DFT results

formula & case & method & remark & work function of the uncoated surface [eV] \\
\hline
clean aluminum (111) surface & ordered monolayer of the phosphonic acid C18H39O3P (R-PO(OH)2 → RPO3* + H2, R = octadecyl), 3.63 molecules per nm², 1 per cell & optB88-vdW on rev-vdW-DF2 geometries & not checked against measurements; noisy by about 0.05 eV & 4.22 \\